Simulation summary

AlN, layered hexagonal, buckling suppressed by constraint, cation-site dopants Mg (16.7%) and Ti (16.7%), pinned to the wurtzite polymorph's (0001) surface mesh, biaxial in-plane strain of -1%, cation disorder from a single Al32Mg8Ti8N48 SQS by r2SCAN (remark: the same calculation in HSE06 missed its lab check) -> calculated band gap Eg (counting any defect levels) 0.7 eV
non-polar orthorhombic (Pbcn) Hf0.5Zr0.5O2 with Sc on 3.12% of the cation sites and H on 1.56% of the anion sites, stress-free, one quasi-random Zr16Hf15ScO63H cell by HSE06 on r2SCAN+rVV10 geometries (remark: not checked against measurements) -> calculated band gap Eg (counting any defect levels) 6.0 eV
o-HfO2 (Pca2₁, polar) with 1.56% of O sites vacant and uncompensated, biaxially strained (0%) (001) film, Hf32O63 cell, single-domain reversal with O anions crossing the cation planes, through the Pbcm structure by HSE06 on r2SCAN+rVV10 geometries -> calculated band gap Eg (at the transition state) 3.2 eV
wurtzite Al0.67Sc0.33N with 8.33% Si on the cation sublattice and 8.33% C on the anion sublattice, unstressed, one Al28Sc16Si4C4N44 SQS, +P to −P along the lowest unconstrained path located, 48 f.u. switched by HSE06 on r2SCAN+rVV10 geometries -> calculated band gap Eg (at the transition state) 3.3 eV